First-principles data

When W2Pt3 intermetallic in #139 is calculated with OFR2, the volume per atom is 15 Å³ per atom.